r²SCAN predicts that Zn3FeTi8 (space group P4/mmm) has a single-crystal elastic constant C11 of 226 GPa, a single-crystal elastic constant C12 of 62.3 GPa, a single-crystal elastic constant C13 of 110 GPa, a single-crystal elastic constant C33 of 159 GPa, a single-crystal elastic constant C44 of 101 GPa and a single-crystal elastic constant C66 of 43.6 GPa.

r2SCAN+rVV10 predicts that CrSnS3 (space group P21/m) has a Fermi-level DOS projected onto Cr 3d orbitals (per eV per Cr atom) of 0.058, a Fermi-level DOS projected onto Sn 5s orbitals (per eV per Sn atom) of 0.082, a Fermi-level DOS projected onto Sn 5p orbitals (per eV per Sn atom) of 0.028 and a Fermi-level DOS projected onto S 3p orbitals (per eV per S atom) of 0.058.

HSE gives V3BaCs2F12 (space group C2/m) a magnitude of the largest V magnetic moment within atomic spheres of 1.90 μ_B.

r2SCAN+rVV10 gives Ba4GeBi4 (space group P42/nmc) an atomic volume of 41.3 Å3/atom.

r²SCAN gives Bi3Co3Nb2Mg (space group Cc) an occupation n_6p per Bi atom of 3.7 and a mean energy of the filled bismuth 6p states measured from the valence band edge of -3.45 eV.

r²SCAN predicts that Pd5V (space group Cmmm) has a Fermi-level DOS projected onto V 3d orbitals (per eV per V atom) of 1.82 and a Fermi-level DOS projected onto Pd 4d orbitals (per eV per Pd atom) of 0.77.

r²SCAN gives Ag2Pt3 (space group I4/mmm) a Drude plasma frequency of 5.49 eV, an rms band velocity at the Fermi level of 4.25 ×10⁵ m/s, a bulk resistivity × electron mean free path of 8.39 ×10⁻¹⁶ Ω m², an ωp,min of 3.26 eV, a ħω_p (max) of 6.32 eV and a best-axis ρλ of 6.66 ×10⁻¹⁶ Ω m².

r²SCAN predicts that Pd4NiSc5 (space group P4/mmm) has an average Bader volume per Sc atom of 10.9 Å3, an average Bader volume per Ni atom of 21.4 Å3 and an average Bader volume per Pd atom of 24.6 Å3.

r²SCAN gives YBO3 (space group R-3c) a ΔHf of -3.35 eV/atom.

r²SCAN predicts that GdBaB12 (space group P4/mmm) has an average QTAIM charge of Ba of 1.38 e, an average QTAIM charge of Gd of 1.87 e and an average QTAIM charge of B of -0.27 e.

r2SCAN+rVV10 predicts that U2AgLi3Te6 (space group C2/m) has a conduction-band effective mass at 2° from the a axis of 1.6 m_0, an electron effective mass along [010] of 3.7 m_0 and an electron effective mass at 2° from the normal to the ab plane of 9.9 m_0.

r²SCAN predicts that Ga2Zn3Mg8 (space group Cmmm) has a gallium electric field gradient (Vzz) of 3.73 ×10²¹ V/m², a ηQ(Ga) of 0.09, a size of the Ga NMR quadrupolar coupling CQ of 15.4 MHz and a highest Ga NQR frequency of 7.72 MHz.